At the r²SCAN level, rhombohedral Na3Pu3VS8 (R-3m) shows a volume magnetization μ_0M of 0.52 T and a spin polarization of the density of states at the Fermi level of 100 %.
At the r²SCAN level, tetragonal TiVFeRu (P4mm) shows a volume magnetization μ_0M of 0.17 T and a spin polarization of the density of states at the Fermi level of 39 %.
At the r²SCAN level, NiIrGe (Pnma) shows a volume magnetization μ_0M of 0.11 T and a spin polarization of the density of states at the Fermi level of -29 %.
At the r²SCAN level, tetragonal La5InGe2 (I4/mcm) shows a volume magnetization μ_0M of 0.083 T and a spin polarization of the density of states at the Fermi level of 58 %.
At the r2SCAN+U level, monoclinic K4ScNp3O12 (C2/m) shows a volume magnetization μ_0M of 0.078 T.
According to r²SCAN, orthorhombic SrFe4Sn6 (Fmm2) has a volume magnetization μ_0M of 0.49 T and a spin polarization of the density of states at the Fermi level of -8 %.
According to r²SCAN, tetragonal VNi12In3 (P4/mmm) has a volume magnetization μ_0M of 0.11 T and a spin polarization of the density of states at the Fermi level of -62 %.
According to r²SCAN, orthorhombic Hf3NiCu2 (Cmmm) has a volume magnetization μ_0M of 0.085 T and a spin polarization of the density of states at the Fermi level of 12 %.
At the r2SCAN+U level, monoclinic CeZnB5O10 (P21/c) shows a volume magnetization μ_0M of 0.074 T.
According to r²SCAN, triclinic Ni2Pd6Au3 (P-1) has a volume magnetization μ_0M of 0.22 T and a spin polarization of the density of states at the Fermi level of -51 %.
At the r²SCAN level, tetragonal ScTi3Co4 (P4/mmm) shows a volume magnetization μ_0M of 0.30 T and a spin polarization of the density of states at the Fermi level of 61 %.
According to r2SCAN+rVV10, monoclinic Cs3PaNp2Te6 (C2/m) has a volume magnetization μ_0M of 0.24 T and a spin polarization of the density of states at the Fermi level of 99 %.
At the r²SCAN level, orthorhombic CaNi6In6 (Immm) shows a volume magnetization μ_0M of 0.032 T and a spin polarization of the density of states at the Fermi level of 17 %.
According to r2SCAN+rVV10, rhombohedral Na3Pu3SbSe8 (R-3m) has a volume magnetization μ_0M of 0.40 T and a spin polarization of the density of states at the Fermi level of 100 %.
At the r²SCAN level, La13Al2 (P-1) shows a volume magnetization μ_0M of 0.017 T and a spin polarization of the density of states at the Fermi level of 1 %.
At the r²SCAN level, orthorhombic Sc6AgTe2 (Pnma) shows a volume magnetization μ_0M of 0.043 T and a spin polarization of the density of states at the Fermi level of 0.0 %.
According to r²SCAN, tetragonal ScRu4ZnGa2 (P4/mmm) has a volume magnetization μ_0M of 0.20 T and a spin polarization of the density of states at the Fermi level of -40 %.
At the r2SCAN+rVV10 level, monoclinic Cs3NpBr6 (P21/c) shows a volume magnetization μ_0M of 0.11 T.
At the r²SCAN level, orthorhombic Ni3Ir (Pmm2) shows a volume magnetization μ_0M of 0.71 T and a spin polarization of the density of states at the Fermi level of -62 %.
According to r²SCAN, Pd7Pt4Cu (P-3m1) has a volume magnetization μ_0M of 0.19 T and a spin polarization of the density of states at the Fermi level of -29 %.
At the r²SCAN level, monoclinic Sc2CuSi2 (C2/m) shows a volume magnetization μ_0M of 0.059 T and a spin polarization of the density of states at the Fermi level of -36 %.
According to r2SCAN+U, trigonal CsBaUCl6 (P-31c) has a volume magnetization μ_0M of 0.094 T.
At the r²SCAN level, Sc2MnFe5B2 (P4/mbm) shows a volume magnetization μ_0M of 1.16 T and a spin polarization of the density of states at the Fermi level of -44 %.
According to r²SCAN, monoclinic Ti6TaIn3 (P21/m) has a volume magnetization μ_0M of 0.14 T and a spin polarization of the density of states at the Fermi level of -6 %.
According to r²SCAN, tetragonal Ba5Ag2Ga (I4/mcm) has a volume magnetization μ_0M of 0.014 T and a spin polarization of the density of states at the Fermi level of 9 %.
At the r²SCAN level, Mn3RuS6 (R-3) shows a volume magnetization μ_0M of 0.74 T and a spin polarization of the density of states at the Fermi level of 100 %.
According to r²SCAN, EuPdZn (Pnma) has a volume magnetization μ_0M of 1.32 T and a spin polarization of the density of states at the Fermi level of 42 %.
According to r²SCAN, Sc12Ni5Bi (Immm) has a volume magnetization μ_0M of 0.048 T and a spin polarization of the density of states at the Fermi level of 12 %.
According to r²SCAN, Bi4(BO3)4(O2) (P-1) has a volume magnetization μ_0M of 0.080 T.
According to r²SCAN, orthorhombic MnCo5 (Cmmm) has a volume magnetization μ_0M of 2.20 T and a spin polarization of the density of states at the Fermi level of -62 %.
At the r²SCAN level, tetragonal CoPd2Pt (P4/mmm) shows a volume magnetization μ_0M of 0.61 T and a spin polarization of the density of states at the Fermi level of -63 %.
According to r²SCAN, pentlandite-type Co9Se8 has a volume magnetization μ_0M of 0.023 T and a spin polarization of the density of states at the Fermi level of 18 %.